## O-deficient site (V_O) with added H close to the a-HfO2/a-In3GaZn2O8 interface, at a depth of 2.9 Å in amorphous In3GaZn2O8 from interface 1
r2SCAN meta-GGA results
remark: one site in one model; shallow levels aren't counted; the passivant doesn't stay bonded at the defect; includes a wider rearrangement of the stack; its depth differs with its charge
stable defect charge from VBM to CBM of amorphous In3GaZn2O8: 3 e